Compound; Space group; System; Theory; Remark; Result
D03 Cu3Al; -; (110) surface, thickness t = 6.2 Å; DFT (PBE); -; "average nearest-neighbour interatomic distance 2.509 angstrom; extent of the slab's atomic coordinates along the surface normal 4.383 angstrom; minimum interatomic distance 2.484 angstrom"
monoclinic Tl3AsSe2S; No. 8; -; DFT (r2SCAN); -; "Γ-point frequency of the computational cell's topmost phonon branch 342.1 cm^-1; mixing energy relative to Tl3AsS3 and Tl3AsSe3 in the R3m structure 1.913 meV atom⁻¹"
trigonal Sn2S3Se; No. 156; neutral S self-interstitial, 24-atom supercell at +1% equibiaxial strain parallel to (0001), pure elements as reservoirs; PBE+D3(BJ); -; E_f 1.2 eV
monoclinic GeP; No. 12; 2D sheet, layer number N = 1; rev-vdW-DF2; -; average electron effective mass 0.27 m_e
CuBiOTe; P4/nmm; (100) surface, 8.1 Å film; DFT (PBE); -; electron affinity χ 3.7 eV
tetragonal PbBi; No. 123; (110) surface, thickness t = 10.0 Å; PW91; -; electron work function 3.7 eV
orthorhombic NbW3B4; No. 38; N-on-B substitution (site 3 of 3), 1-in-12 replacement; DFT (PBE); -; "a 6.174 angstrom; b-axis lattice constant 3.167 angstrom; c lattice constant 8.842 angstrom; ⟨d⟩ from the doped site to its 2 NNs 2.026 angstrom; volume change per atom 1.105 %"
beta-MoB2; -; (11-20) surface, thickness t = 7.5 Å; DFT (PBEsol); -; E_surf 3.4 J m⁻²
tetragonal PbO; No. 129; 2D sheet, 4 layers thick; HSE06@PBE; -; ionisation energy 4.8 eV
orthorhombic V2NbTa2C5; No. 71; (001) surface, thickness t = 23.0 Å; revPBE; doubtful: it includes the strain energy of another functional's geometry; E_surf 3.3 J m⁻²
monoclinic Hf3Ti2N5; No. 12; -; DFT (r2SCAN); doubtful: it includes the strain energy of another functional's geometry; E_form -1.9 eV atom⁻¹
NiSi; -; film with its surfaces parallel to the (001) planes, ~11 Å thick, outermost Si replaced by Ge; DFT (PBE); -; electron work function 4.5 eV